First-principles data

BiSbIn2S6 (Pm) / hybrid DFT (HSE06) (remark: doubtful: it includes the strain energy of another functional's geometry) / energy of mixing from BiInS3 and SbInS3 in the P21/m structure -0.246 meV/atom